{"compound": "LaAuCdCu", "space_group": "F-43m", "system": "at 6 GPa", "method": "PBE", "calculated E_gap [eV]": 0.00}